Calculated properties

According to ωB97M-V/C-PCM//B3LYP-D4 with no outer waters, aqueous complex formation ([Pb(C2H7NO)(H2O)4]^2+ + C2H7NO = [Pb(C2H7NO)2(H2O)]^2+ + 3 H2O) (ligand, in any protonation state: ethanolamine) (remark: the same calculation in ωB97M-V/SMD missed its lab check) has a common logarithm of the equilibrium binding constant at 25 °C of 5.6.
According to DLPNO-CCSD(T)/CBS//B3LYP-D4 plus ωB97M-V/SMD solvation with no outer waters, the reaction [Co(C2H8N2)(H2O)4]³⁺ + C2H8N2 ⇌ [Co(C2H8N2)2(H2O)2]³⁺ + 2 H2O in aqueous solution (ligand, in any protonation state: ethylenediamine) (remark: the same calculation in ωB97M-V/SMD missed its lab check; the method's mean absolute error on like measurements is 9.5 log units) has a common logarithm of the equilibrium binding constant at 25 °C of 26.3.
According to ωB97M-V/SMD//B3LYP-D4 with 12 explicit outer waters plus a DLPNO-CCSD(T) correction found without them, [Ag(CH2N5)(H2O)](aq) + CH2N5⁻(aq) ⇌ [Ag(CH2N5)2]⁻(aq) + H2O (ligand, in any protonation state: 5-aminotetrazolate) (remark: the same calculation in ωB97M-V/SMD missed its lab check; the method's mean absolute error on like measurements is 2.3 log units) has a common logarithm of the equilibrium binding constant at 25 °C of 5.7.
At the ωB97M-V/C-PCM//B3LYP-D4 with no outer waters level, the aqueous equilibrium [Co(NO3)2(H2O)3] + NO3⁻ ⇌ [Co(NO3)3(H2O)3]⁻ (ligand, in any protonation state: nitrate) (remark: the same calculation in ωB97M-V/SMD missed its lab check) shows a common logarithm of the equilibrium binding constant at 25 °C of 0.9.
According to ωB97M-V/SMD//B3LYP-D4 with 12 explicit outer waters plus a DLPNO-CCSD(T) correction found without them, [Pt(C3H4N2)(H2O)3]²⁺ + C3H4N2 ⇌ [Pt(C3H4N2)2(H2O)2]²⁺ + H2O in water (ligand, in any protonation state: imidazole) (remark: the same calculation in ωB97M-V/SMD missed its lab check; the method's mean absolute error on like measurements is 2.3 log units) has a common logarithm of the equilibrium binding constant at 25 °C of 15.1.
According to LC-ωPBE-D3(BJ)/SMD//B3LYP-D4 with no outer waters, [Ag(C2H2N3)(H2O)](aq) + C2H2N3⁻(aq) ⇌ [Ag(C2H2N3)2]⁻(aq) + H2O (ligand, in any protonation state: 1,2,4-triazole) (remark: the same calculation in ωB97M-V/SMD missed its lab check; the method's mean absolute error on like measurements is 10.4 log units) has a common logarithm of the equilibrium binding constant at 25 °C of 10.7.
At the PBE0-D3(BJ)/SMD//B3LYP-D4 with no outer waters level, [Cu(C6H4N3)(H2O)](aq) + C6H4N3⁻(aq) ⇌ [Cu(C6H4N3)2]⁻(aq) + H2O (ligand, in any protonation state: benzotriazole) (remark: the same calculation in ωB97M-V/SMD missed its lab check; the method's mean absolute error on like measurements is 10.0 log units) shows a common logarithm of the equilibrium binding constant at 25 °C of 10.3.
At the PBE0-D3(BJ)/SMD//B3LYP-D4 with no outer waters level, [Cu(C2H3O2)2(H2O)3](aq) + C2H3O2⁻(aq) ⇌ [Cu(C2H3O2)3(H2O)2]⁻(aq) + H2O (ligand, in any protonation state: acetate) (remark: the same calculation in ωB97M-V/SMD missed its lab check; the method's mean absolute error on like measurements is 10.0 log units) shows a common logarithm of the equilibrium binding constant at 25 °C of 3.9.
According to PBE0-D3(BJ)/SMD//B3LYP-D4 with 12 explicit outer waters, the aqueous complexation reaction [Mo(H2O)6]³⁺ + HPO4²⁻ = [Mo(HPO4)(H2O)5]⁺ + H2O (ligand, in any protonation state: phosphate) (remark: the same calculation in ωB97M-V/SMD missed its lab check; the method's mean absolute error on like measurements is 3.3 log units) has a common logarithm of the equilibrium binding constant at 25 °C of 8.1.
At the LC-ωPBE-D3(BJ)/SMD//B3LYP-D4 with no outer waters level, aqueous complex formation ([Pt(C2H8N2)(H2O)2]^2+ + C2H8N2 = [Pt(C2H8N2)2]^2+ + 2 H2O) (ligand, in any protonation state: ethylenediamine) (remark: the same calculation in ωB97M-V/SMD missed its lab check; the method's mean absolute error on like measurements is 10.4 log units) shows a common logarithm of the equilibrium binding constant at 25 °C of 31.8.
According to ωB97M-V/SMD//B3LYP-D4 with 12 explicit outer waters plus a DLPNO-CCSD(T) correction found without them, the reaction [Rh(H2O)6]³⁺ + C2H3O2⁻ ⇌ [Rh(C2H3O2)(H2O)5]²⁺ + H2O in aqueous solution (ligand, in any protonation state: acetate) (remark: the same calculation in ωB97M-V/SMD missed its lab check; the method's mean absolute error on like measurements is 2.3 log units) has a common logarithm of the equilibrium binding constant at 25 °C of 7.4.
According to LC-ωPBE-D3(BJ)/SMD//B3LYP-D4 with no outer waters, the aqueous complexation reaction [Bi(NH3)3(H2O)5]3+ + NH3 = [Bi(NH3)4(H2O)4]3+ + H2O (remark: the same calculation in ωB97M-V/SMD missed its lab check; the method's mean absolute error on like measurements is 10.4 log units) has a common logarithm of the equilibrium binding constant at 25 °C of 4.3.
At the ωB97M-V/SMD//B3LYP-D4 with 12 explicit outer waters level, the aqueous equilibrium [Cu(CN)2(H2O)2]⁻ + CN⁻ ⇌ [Cu(CN)3]²⁻ + 2 H2O (ligand, in any protonation state: cyanide) (remark: this method missed its lab check; the method's mean absolute error on like measurements is 2.5 log units) shows a common logarithm of the equilibrium binding constant at 25 °C of 4.4 and a standard molar Gibbs energy of reaction at 25 °C of -24.9 kJ mol⁻¹.
According to ωB97M-V/C-PCM//B3LYP-D4 with no outer waters, the aqueous complexation reaction [Rh(H2O)6]3+ + C3H4N2 = [Rh(C3H4N2)(H2O)5]3+ + H2O (ligand, in any protonation state: pyrazole) (remark: the same calculation in ωB97M-V/SMD missed its lab check) has a common logarithm of the equilibrium binding constant at 25 °C of 11.9.
At the ωB97M-V/SMD//B3LYP-D4 with no outer waters level, the reaction [V(H2O)6]³⁺ + H3SiO4⁻ ⇌ [V(H3SiO4)(H2O)5]²⁺ + H2O in aqueous solution (ligand, in any protonation state: silicate) (remark: this method missed its lab check; the method's mean absolute error on like measurements is 9.3 log units) shows a common logarithm of the equilibrium binding constant at 25 °C of 20.9 and a standard molar Gibbs energy of reaction at 25 °C of -119.3 kJ mol⁻¹.
According to PBE0-D3(BJ)/SMD//B3LYP-D4 with no outer waters, the aqueous complexation reaction [Y(H2O)8]³⁺ + C2H6O7P2²⁻ = [Y(C2H6O7P2)(H2O)7]⁺ + H2O (ligand, in any protonation state: 1-hydroxyethane-1,1-diphosphonate) (remark: the same calculation in ωB97M-V/SMD missed its lab check; the method's mean absolute error on like measurements is 10.0 log units) has a common logarithm of the equilibrium binding constant at 25 °C of 15.3.
According to ωB97M-V/SMD//B3LYP-D4 with no outer waters, the conversion of aqueous [Co(H2O)6]²⁺ to [Co(C7H5O2)(H2O)5]⁺ by uptake of C7H5O2⁻ and loss of H2O (ligand, in any protonation state: benzoate) (remark: this method missed its lab check; the method's mean absolute error on like measurements is 9.3 log units) has a common logarithm of the equilibrium binding constant at 25 °C of 6.4 and a standard molar Gibbs energy of reaction at 25 °C of -36.6 kJ mol⁻¹.
At the ωB97M-V/SMD//B3LYP-D4 with 12 explicit outer waters plus a DLPNO-CCSD(T) correction found without them level, the aqueous equilibrium [ZnI(H2O)5]⁺ + I⁻ ⇌ [ZnI2(H2O)2] + 3 H2O (remark: the same calculation in ωB97M-V/SMD missed its lab check; the method's mean absolute error on like measurements is 2.3 log units) shows a common logarithm of the equilibrium binding constant at 25 °C of 2.1.
According to r²SCAN-D4/SMD//B3LYP-D4 with no outer waters, the reaction [Ce(H2O)8]³⁺ + C3H5O3⁻ ⇌ [Ce(C3H5O3)(H2O)7]²⁺ + H2O in aqueous solution (ligand, in any protonation state: L-lactate) (remark: the same calculation in ωB97M-V/SMD missed its lab check; the method's mean absolute error on like measurements is 10.1 log units; Ce's f orbital was held fixed, which can move it by several kJ/mol) has a common logarithm of the equilibrium binding constant at 25 °C of 7.1.
At the r²SCAN-D4/SMD//B3LYP-D4 with no outer waters level, the complexation equilibrium [Bi(NO3)(H2O)7]²⁺ + NO3⁻ ⇌ [Bi(NO3)2(H2O)4]⁺ + 3 H2O in water (ligand, in any protonation state: nitrate) (remark: the same calculation in ωB97M-V/SMD missed its lab check; the method's mean absolute error on like measurements is 10.1 log units) shows a common logarithm of the equilibrium binding constant at 25 °C of 2.7.
At the ωB97M-V/SMD//B3LYP-D4 with no outer waters level, the complexation equilibrium [Cu(H2O)6]²⁺ + C5H10NO2S⁻ ⇌ [Cu(C5H10NO2S)(H2O)3]⁺ + 3 H2O in water (ligand, in any protonation state: L-methioninate) (remark: this method missed its lab check; the method's mean absolute error on like measurements is 9.3 log units) shows a common logarithm of the equilibrium binding constant at 25 °C of 20.5 and a standard molar Gibbs energy of reaction at 25 °C of -117.1 kJ mol⁻¹.
At the ωB97M-V/SMD//B3LYP-D4 with no outer waters level, the aqueous equilibrium [Fe(H2O)6]³⁺ + C5H10NO2S⁻ ⇌ [Fe(C5H11NO2S)(OH)(H2O)4]²⁺ + H2O (ligand, in any protonation state: L-methioninate) (remark: this method missed its lab check; the method's mean absolute error on like measurements is 9.3 log units) shows a common logarithm of the equilibrium binding constant at 25 °C of 22.6 and a standard molar Gibbs energy of reaction at 25 °C of -129.0 kJ mol⁻¹.
According to PBE0-D3(BJ)/SMD//B3LYP-D4 with no outer waters, Ca(H2O)9²⁺ + Br⁻ = CaBr(H2O)6⁺ + 3 H2O (aqueous) (remark: the same calculation in ωB97M-V/SMD missed its lab check; the method's mean absolute error on like measurements is 10.0 log units) has a common logarithm of the equilibrium binding constant at 25 °C of 7.6.
According to LC-ωPBE-D3(BJ)/SMD//B3LYP-D4 with no outer waters, the reaction [Ag(C2O4)(H2O)2]⁻(aq) + C2O4²⁻(aq) ⇌ [Ag(C2O4)2]³⁻(aq) + 2 H2O (ligand, in any protonation state: oxalate) (remark: the same calculation in ωB97M-V/SMD missed its lab check; the method's mean absolute error on like measurements is 10.4 log units) has a common logarithm of the equilibrium binding constant at 25 °C of 3.9.
According to PBE0-D3(BJ)/SMD//B3LYP-D4 with 12 explicit outer waters, the aqueous complexation reaction [Cr(C3H4N2)(H2O)5]3+ + C3H4N2 = [Cr(C3H4N2)2(H2O)4]3+ + H2O (ligand, in any protonation state: imidazole) (remark: the same calculation in ωB97M-V/SMD missed its lab check; the method's mean absolute error on like measurements is 3.3 log units) has a common logarithm of the equilibrium binding constant at 25 °C of 4.3.
At the r²SCAN-D4/SMD//B3LYP-D4 with no outer waters level, the aqueous complexation reaction Mn(NO3)(H2O)5⁺ + NO3⁻ = Mn(NO3)2(H2O)4⁰ + H2O (ligand, in any protonation state: nitrate) (remark: the same calculation in ωB97M-V/SMD missed its lab check; the method's mean absolute error on like measurements is 10.1 log units) shows a common logarithm of the equilibrium binding constant at 25 °C of 1.7.
According to LC-ωPBE-D3(BJ)/SMD//B3LYP-D4 with no outer waters, [Ru(C3H4N2)(H2O)5]²⁺ + C3H4N2 ⇌ [Ru(C3H4N2)2(H2O)4]²⁺ + H2O in water (ligand, in any protonation state: imidazole) (remark: the same calculation in ωB97M-V/SMD missed its lab check; the method's mean absolute error on like measurements is 10.4 log units) has a common logarithm of the equilibrium binding constant at 25 °C of 9.8.
According to PBE0-D3(BJ)/SMD//B3LYP-D4 with 12 explicit outer waters, the reaction [Y(H2O)8]³⁺ + Br⁻ ⇌ [YBr(H2O)7]²⁺ + H2O in aqueous solution (remark: the same calculation in ωB97M-V/SMD missed its lab check; the method's mean absolute error on like measurements is 3.3 log units; a species may have a lower form) has a common logarithm of the equilibrium binding constant at 25 °C of -1.9.
According to r²SCAN-D4/SMD//B3LYP-D4 with 12 explicit outer waters, the aqueous equilibrium [Ba(H2O)9]²⁺ + Cl⁻ ⇌ [BaCl(H2O)7]⁺ + 2 H2O (remark: the same calculation in ωB97M-V/SMD missed its lab check; the method's mean absolute error on like measurements is 2.9 log units; a structure keeps a stray imaginary mode) has a common logarithm of the equilibrium binding constant at 25 °C of -1.9.
According to ωB97M-V/SMD//B3LYP-D4 with 12 explicit outer waters, the aqueous equilibrium [Ga(C6H5N3)(H2O)5]³⁺ + C6H5N3 ⇌ [Ga(C6H5N3)2(H2O)4]³⁺ + H2O (ligand, in any protonation state: benzotriazole) (remark: this method missed its lab check; the method's mean absolute error on like measurements is 2.5 log units) has a common logarithm of the equilibrium binding constant at 25 °C of 1.6 and a standard molar Gibbs energy of reaction at 25 °C of -8.9 kJ mol⁻¹.
According to PBE0-D3(BJ)/SMD//B3LYP-D4 with 12 explicit outer waters, aqueous complex formation ([Fe(C2H7NO)(H2O)4]^2+ + C2H7NO = [Fe(C2H7NO)2(H2O)2]^2+ + 2 H2O) (ligand, in any protonation state: ethanolamine) (remark: the same calculation in ωB97M-V/SMD missed its lab check; the method's mean absolute error on like measurements is 3.3 log units) has a common logarithm of the equilibrium binding constant at 25 °C of 0.9.
According to r²SCAN-D4/SMD//B3LYP-D4 with no outer waters, the aqueous complexation reaction Mn(C2H3O2)(H2O)4⁺ + C2H3O2⁻ = Mn(C2H3O2)2(H2O)3⁰ + H2O (ligand, in any protonation state: acetate) (remark: the same calculation in ωB97M-V/SMD missed its lab check; the method's mean absolute error on like measurements is 10.1 log units) has a common logarithm of the equilibrium binding constant at 25 °C of 6.7.